At the r2SCAN, for its lowest face level, ZrTa3N6 in P21/m shows an E_surf of 1.71 J/m2 and an electron work function of 4.17 eV.

According to r2SCAN, for its lowest face, Ga2InN3 in #36 has an E_surf of 1.68 J/m2 and a surface IP of 5.61 eV.

At the r2SCAN+rVV10, for its lowest face level, La5SrSe8 in #82 shows an E_surf of 0.80 J/m2 and an electron work function of 3.45 eV.